Formula	Space group	Functional	Remark	Result	observed
tetragonal CdZnTe2 (100) [zincblende (110)]/orthorhombic Sr2PdO3 (001)	-	r2SCAN+rVV10 with HSE06 band edges	-	valence band step from Sr2PdO3 to CdZnTe2 0.455 eV; conduction band step from Sr2PdO3 to CdZnTe2 -0.0459 eV	-
vertical MoxW1−xTe2 (x = 0.5)/ZrS2 heterostructure of monolayers	-	r2SCAN+rVV10 with HSE06 band edges	unreliable, as it has next to no gap	conduction band step from ZrS2 to Mo0.5W0.5Te2 1.18 eV	-
cubic HfN (100) on hexagonal Sr (10-10)	-	r2SCAN+rVV10	-	work of separation 0.922 J m-2; minimum atom–atom distance between film and substrate 2.81 Å; work function difference (HfN minus Sr) -0.428 eV	-
cubic TmAu (110) on top of monoclinic As2Se3 (010), lattice match 2	-	r2SCAN+rVV10 with HSE06 band edges	this method failed a lab check: a barrier's change between two metals on one substrate; 4f levels left out	Schottky barrier height for electrons 1.06 eV; Schottky barrier height for holes 0.908 eV	-
ML antimonene supported on Ti3C2Cl2	-	r2SCAN+rVV10	-	unrelaxed separation energy per unit area 0.199 J m-2; monolayer–substrate separation 3.65 Å; contact work function 4.52 eV; vacuum level change (sheet-covered minus bare surface) 0.0802 eV	-
Pnma Sb2Se3(101) on P63/mmc MnTe(10-10)	-	r2SCAN+rVV10	-	work of separation 0.176 J m-2; minimum atom–atom distance between film and substrate 3.46 Å; interface dipole Δ -0.0593 eV	-
Cr (110) on an Al-ended V2AlC (0001) substrate	-	r2SCAN+rVV10	-	work of separation 3.97 J m-2; effective work of adhesion min(W_sep, 2γ_metal) 3.97 J m-2; wetting angle θ 74.5 deg; equilibrium interfacial distance d0 2.28 Å	-
hexagonal Hf2S (0001) on rhombohedral InSe (0001)	-	r2SCAN+rVV10	-	minimum atom–atom distance between film and substrate 2.67 Å; interface dipole Δ -1.17 eV	-
fcc Ni (100) on fcc Cu (110), lattice match 4	-	r2SCAN+rVV10	-	work of separation 4.06 J m-2; minimum atom–atom distance between film and substrate 2.38 Å; work function difference (Ni minus Cu) 0.509 eV	-
Fm-3m NaCl(100) on Fm-3m LiF(100), fit 2	-	r2SCAN+rVV10	-	work of separation 0.235 J m-2; minimum atom–atom distance between film and substrate 2.57 Å; interface dipole Δ 0.0830 eV	-
CoAl on GaAs (100)	-	r2SCAN with HSE06 band edges	this method failed a lab check: a barrier's change between two contacts on one III–V crystal; this method failed a lab check: a barrier's change between two nitrides or other such compounds on Si or Ge	Schottky barrier height for electrons 0.625 eV; Schottky barrier height for holes 0.601 eV	CoAl on GaAs: Schottky barrier for electrons = 0.76 eV (n-type)
tetragonal YSi2 (001) on rhombohedral RbLuO2 (0001)	-	r2SCAN+rVV10	this method failed a lab check: work of separation	work of separation 0.399 J m-2	-
GaN/a-Al0.8B0.2O0.33N0.78 interface	-	r2SCAN with hybrid band edges	a learned potential made the glass	valence band offset (hole barrier) 0.0260 eV	-
fcc Ni (110) on top of orthorhombic CaB2O4 (001)	-	r2SCAN+rVV10 with HSE06 band edges	this method failed a lab check: a barrier's change between two metals on one substrate	Schottky barrier height for electrons 3.08 eV; Schottky barrier height for holes 4.14 eV	-
bcc Na (100) on MoSi2-type TaNi2 (001)	-	r2SCAN+rVV10	-	work of separation 1.82 J m-2; minimum atom–atom distance between film and substrate 2.97 Å; work function difference (Na minus TaNi2) -2.51 eV	-
Ca3LaAu2	P2_1/m	r2SCAN	-	ρ_calc 6.14 g/cc; energy above the convex hull of competing phases 28 meV per atom; E_coh 3.45 eV per atom; total DOS at the Fermi energy 0.85 per eV per atom	-